Calculated properties

Formula & Symmetry & Case & Theory & Remark & Result \\
\hline
Ag₂BiSbSe₄ & P2/m & - & DFT (LDA) & - & calculated band gap Eg 0.00 eV \\
Y₃Ru₂Au & P4/mmm & - & PET-OMat-S (machine-learned potential) & - & bulk elastic modulus 98 GPa \\
Sc₂YAlO₆ & R3̄ & - & DFT (r2SCAN) & doubtful & harmonic mean of the directional hole effective masses 1.503 m0 \\
Ca2Sc6O & Fm-3m & - & MS0 & - & enthalpy of formation -0.40 eV per atom \\
InGa₂Al₃Sb₆ & P3m1 & at 4 GPa & DFT (r2SCAN) & - & lowest optical-branch frequency at the BZ center (negative for an imaginary mode) 27.24 cm⁻¹ \\
HgMnSeTe & P3m1 & - & DFT (r2SCAN) & not the ground state & net magnetic moment μ 1.25 μB per atom \\
Ga₄C₃ & R3̄m & - & MACE-MPA-0 (machine-learned potential) & - & bulk elastic modulus 145 GPa \\
TiAlCo₂ & P4/mmm & - & PET-OMat-S (machine-learned potential) & - & maximum zone-centre phonon frequency ω_max of the modelled cell 353.3 cm⁻¹; excess enthalpy over a mechanical mixture of Pm3̄m TiCo and Pm3̄m AlCo -47.86 meV atom⁻¹ \\